Calculated properties

| formula | case | method | remark | quadrupole coupling C_Q of ⁷¹Ga [MHz] |
|---|---|---|---|---|
| am-InGaZnO₄ | Ga atom (bonded to 4 O; 2.83 Å from the defect) at interstitial H (charge +1; as a hydroxyl; nearest metals Ga at 2.4 Å, Zn at 2.5 Å, In at 2.7 Å, Ga at 2.8 Å and In at 3.1 Å) | LAK on r2SCAN geometries | such values missed their lab check; a learned potential made the glass; the sign means little, as η is near 1 | -15.7 |